[hybrid DFT (HSE06)] Y3CoTe (#11), (110) face, film 10.4 angstroms in thickness: electron work function = 3.15 eV
[DFT-PBEsol] Sr2TcO4 (#139), (001) face, film 6.4 angstroms in thickness: electron work function = 2.04 eV
[DFT-PBEsol] Zr5C4 (R-3m), (10-11) surface, 5.7 Å film: electron work function = 3.43 eV
[hybrid DFT (HSE06)] NpTe (#225), (110) face, film 8.6 angstroms in thickness: electron work function = 3.14 eV
[DFT-PBEsol] FeCo2Ni2 (#160), (11-20) face, film 7.4 angstroms in thickness: electron work function = 4.43 eV
[vdW-DF2] MoRu2Ni (#44), (100) face, film 8.1 angstroms in thickness: electron work function = 4.78 eV
[hybrid DFT (HSE06)] MnFe4Al3 (#123), (110) face, film 6.0 angstroms in thickness (remark: doubtful): electron work function = 4.53 eV
[r2SCAN+SOC] La2GaAl2Ge (#187), (11-20) face, film 6.5 angstroms in thickness: electron work function = 3.75 eV
[MGGAC] TiTa4Nb5 (#123), (101) face, film 9.6 angstroms in thickness: electron work function = 3.74 eV
[DFT (r2SCAN)] Ca4Sn2N, slab model of the (001) surface, slab thickness of about 7 Å, surface indexed in the ordered cell: electron work function = 3.27 eV
[DFT-PBEsol] Y2Au (#62), (001) face, film 13.3 angstroms in thickness: electron work function = 2.93 eV
[r2SCAN+D3(BJ)] SrAuP (I41md), (100) surface, 6.4 Å film (remark: doubtful): electron work function = 3.50 eV
[DFT-PBEsol] BaPt2Zn2 (#139), (100) face, film 6.5 angstroms in thickness: electron work function = 3.67 eV
[BEEF-vdW] PdIn2 (#70), (010) face, film 9.8 angstroms in thickness: electron work function = 4.26 eV
[DFT (r2SCAN)] NaTiS2, slab model of the (11-20) surface, ~10 Å thick: electron work function = 3.57 eV
[r2SCAN-L] Ti2NbCN2 (I4/mmm), (110) surface, 8.6 Å film: electron work function = 3.07 eV
[DFT-PBEsol] Zr6Ga2Al, slab model of the (10-10) surface, thickness t ≈ 13 Å (ordered-cell indices), Si substitution at the outermost Ga sites: electron work function = 3.67 eV
[DFT (r2SCAN)] Ra2YMoO6 (Fm-3m), (110) surface, 6.0 Å film: electron work function = 3.12 eV
[BLYP] SrPdSb, (11-20) film, about 9 Å thick (on the ordered crystal's own axes), with As for the outermost Sb: electron work function = 3.01 eV
[hybrid DFT (HSE06)] Sc2SiSe (#166), (11-20) face, film 11.3 angstroms in thickness: electron work function = 4.10 eV
[DFT (r2SCAN)] HfZrCuSi4 (#63), (001) face, film 9.1 angstroms in thickness: electron work function = 4.42 eV
[DFT (LDA)] Zn2InAl2 (#139), (100) face, film 9.9 angstroms in thickness: electron work function = 4.58 eV
[DFT-PBEsol] CrMoAs2 (#26), (010) face, film 18.7 angstroms in thickness: electron work function = 3.54 eV
[hybrid DFT (HSE06)] Sr2PtIn6 (P-3m1), (10-10) surface, 11.2 Å film: electron work function = 3.07 eV
[HSE12s] Zr3TaSe8, atomically thin sheet: electron work function = 5.09 eV
[SG4] HfTaC2 (#129), (110) face, film 6.8 angstroms in thickness: electron work function = 3.39 eV
[optPBE-vdW] RhSbS3, Rh-site Sn (SnRh) in a sheet, 1 in every 8 substituted (remark: doubtful): electron work function = 5.19 eV
[DFT-PBEsol] WTiSiGe3 (C2), (100) surface, 8.4 Å film: electron work function = 4.53 eV
[rev-vdW-DF2] V2WSi2, slab model of the (100) surface, thickness t ≈ 10 Å (ordered-cell indices), Ta substitution at the outermost V sites: electron work function = 4.64 eV
[DFT (LDA)] SnHgSe2 (#160), atomically thin sheet, 3-layer-thick film (remark: doubtful): electron work function = 4.58 eV
[r2SCAN+SOC] Ba3Au2Ge4 (#12), (001) face, film 9.0 angstroms in thickness: electron work function = 3.24 eV
[HSEsol] Ag4Zn (#12), (001) face, film 9.0 angstroms in thickness: electron work function = 4.07 eV